Task: estimate the r²SCAN+rVV10 result for the (10-10) surface of Zr2Co3Al (space group P63/mmc) (4.4 Å film).
Answer: work function 3.62 eV

Q: What does OFR2 give for neutral Ta on the Ir site (TaIr) (next to 12 Ir) in TaIr7 (space group Fm-3m, no. 225) (32 atoms per supercell)?
A: The electronic density of states near the Fermi level (within about 0.4 eV) is 0.757 states/eV per atom.

Q: What does TM give for Mg8C8GeN15 (space group C2/m, no. 12) (two widely spaced dopants)?
A: The total spin magnetic moment of the cell is 2 μ_B and the largest atomic spin magnetic moment is 0.287 μ_B.

Task: estimate the r²SCAN result for a neutral O vacancy (site 4 of 8) in Mg5Zn3O8 (space group Pm) (32-atom cell).
Answer: calculated largest spacing between adjacent energy levels near the Fermi level 2.098 eV and calculated gap between the highest occupied and lowest unoccupied levels 2.098 eV

Q: What does HSE06 give for CdZn2S2Se (space group R3m, no. 160)?
A: The calculated minimum direct band gap is 1.748 eV.

Q: What does HSE06 give for an Ir substitutional on Rh (IrRh) in Mg3Rh3In (space group R-3m, no. 166) (site fraction 1/12)?
A: The substitutional energy is 0.60 eV.

Q: What does EAM (force field) give for the (001) surface of A15 Fe (5.0 Å thick layer)?
A: The surface energy per unit area is 2.20 J/m^2.
Measurements on Fe (δ, Im-3m) find a mean surface energy of 2.08 J/m² (polycrystal).

Task: estimate the r²SCAN+rVV10 result for a sheet of MoTe2 (space group P-6m2) (2 layers).
Answer: average nearest-neighbour interatomic distance 2.719 angstrom, thickness d from the bottommost to the topmost atom 11.44 angstrom and average spacing between adjacent layers 7.849 angstrom

Task: estimate the BEEF-vdW result for Na3Ba3AsSb2 (space group P-62m, no. 189).
Answer: electron effective mass 0.19 m_0

Q: What does PBEsol give for the neutral Se self-interstitial (Se_i) in Ca2LaSe3 (space group P-3m1, no. 164) (24-site supercell, all Δμ = 0 relative to the elemental phases)?
A: The formation energy is 1.43 eV.

Task: estimate the HSE06 result for the (10-10) surface of IrCo2NiGa4 (space group R-3m) (3.6 Å film).
Answer: electronic density of states near the Fermi level (within about 0.2 eV) 0.354 states/eV per atom, spin polarisation of the electronic states near the Fermi level 8.91 % and largest atomic spin magnetic moment 2.022 μ_B

Task: estimate the r²SCAN result for a Mg substitutional on In (MgIn) in ScIr2In (space group Fm-3m, no. 225) (site fraction 1/8).
Answer: substitutional energy -0.44 eV

Q: What does LDA give for a neutral P vacancy (site 8 of 8) in InGa3Al4P8 (space group R3m) (48-atom cell)?
A: The calculated gap between the highest occupied and lowest unoccupied levels is 0.000 eV.

Q: What does r²SCAN+rVV10 give for a neutral Se monovacancy (VSe) (site 2 of 2) in a sheet of Mo4S5Se2Te (36 atoms per supercell)?
A: The calculated largest spacing between adjacent energy levels near the Fermi level is 1.067 eV and the calculated gap between the highest occupied and lowest unoccupied levels is 1.067 eV.

Q: What does PET-OMat-S (machine-learned potential) give for LaNiRhSn2 (space group P4/nmm)?
A: The bulk modulus B_0 is 98 GPa.

Q: What does PBEsol give for the neutral Cu self-interstitial (Cu_i) in ZrCuSn (space group P31m, no. 157) (27-site supercell, all Δμ = 0 relative to the elemental phases)?
A: The formation energy is 1.56 eV.

Q: What does HISS give for an Al substitutional on In (AlIn) in Ca2OsInO6 (space group P21/c, no. 14) (site fraction 1/4) (remark: not the ground state)?
A: The calculated largest spacing between adjacent energy levels near the Fermi level is 2.987 eV, the calculated gap between the highest occupied and lowest unoccupied levels is 2.987 eV, the total spin magnetic moment of the cell is 12 μ_B and the largest atomic spin magnetic moment is 1.756 μ_B.

Q: What does HISS give for Zr2N2O (space group I4/mmm, no. 139)?
A: The calculated VBM–CBM gap is 3.34 eV.

Q: What does LDA give for the (111) surface of Mg2Si (space group Fm-3m) (11.0 Å film) (remark: doubtful: it includes the strain energy of another functional's geometry)?
A: The surface energy per unit area is 0.70 J/m^2.

Q: What does BEEF-vdW give for NbCuSe2 (space group P63mc)?
A: The calculated VBM–CBM gap is 0.00 eV.

Q: What does PBEsol+DMFT give for an Al substitutional on Si (AlSi) in Mn2FeSi (space group I4/mmm, no. 139) (site fraction 1/8)?
A: The highest long-lived on-site d-electron moment in the paramagnetic (PM) phase is 2.404 μ_B and the maximum short-time (τ = 0) d-shell moment is 2.836 μ_B.

Q: What does PET-MAD-S 1.6 (machine-learned potential) give for a neutral Al vacancy (site 2 of 2) in Y9Al3N2 (space group P-3m1) (28-atom cell, from the pure elements)?
A: The formation energy is 2.71 eV.

Q: What does PBEsol give for a neutral Cl monovacancy (VCl) (2-fold site) in a sheet of AgAuCl4 (36-site supercell, all Δμ = 0 relative to the elemental phases)?
A: The formation energy is 1.58 eV.

Q: What does DD-r²SCANH give for a B substitutional on C (BC) (site 3 of 3) in Si3C (space group R3, no. 146) (site fraction 1/12)?
A: The calculated largest spacing between adjacent energy levels near the Fermi level is 0.616 eV and the largest atomic spin magnetic moment is 0.064 μ_B.

Task: estimate the PBEsol result for NiCu3 (space group P4/mmm, no. 123).
Answer: volume 11.0 Å³ per atom

Q: What does HSE06 give for Bi incorporated on the Ir sublattice (site 2 of 2) in FeIr3 (space group P4/mmm) (1 in 24)?
A: The electronic density of states near the Fermi level (within about 0.4 eV) is 0.627 states/eV per atom, the spin polarisation of the electronic states near the Fermi level is -2.33 % and the largest atomic spin magnetic moment is 3.640 μ_B.

Task: estimate the HISS result for the neutral Se self-interstitial (Se_i) in Ag2SnAsSe4 (space group P1, no. 1) (32 atoms per supercell) (remark: doubtful: the cells may differ in a second way, such as a distortion that only some of them made, so their differences needn't come from the stated change).
Answer: electronic density of states near the Fermi level (within about 0.4 eV) 0.154 states/eV per atom

Task: estimate the PBEsol result for the (110) surface of SrLaCoH6 (space group F-43m, no. 216) (7.7 Å thick layer).
Answer: surface energy per unit area 0.86 J/m^2

Task: estimate the vdW-DF-cx result for the (100) surface of Y2HfRh2 (space group P4/mbm) (6.9 Å film).
Answer: calculated VBM–CBM gap 0.00 eV

Q: What does r²SCAN give for a thin (110)-oriented layer of Cs2NaTiCl6 (thickness ≈ 11 Å)?
A: The largest atomic spin magnetic moment is 0.879 μ_B.

Q: What does r²SCAN give for an Y substitutional on Ba (YBa) in BaPdTe (space group P63/mmc, no. 194) (site fraction 1/8)?
A: The lattice constant a is 4.695 angstrom, the lattice constant c is 8.980 angstrom, the average of the 12 shortest interatomic distances from the doping site is 3.405 angstrom and the volume change per atom is -2.881 %.

Q: What does PBEsol give for NpTe (space group Pm-3m, no. 221)?
A: The lattice constant a is 3.695 angstrom.